Computed values

InCl3 adsorbed on bare bixbyite In2O3(111), coverage 0.56 per nm², intact
functional: r2SCAN+rVV10
minimum Cl-In distance between adsorbate Cl and surface In: 2.75 angstrom
minimum In-O distance between adsorbate In and surface O: 2.07 angstrom
largest change in d(In–Cl) from the free to the adsorbed molecule: 0.256 angstrom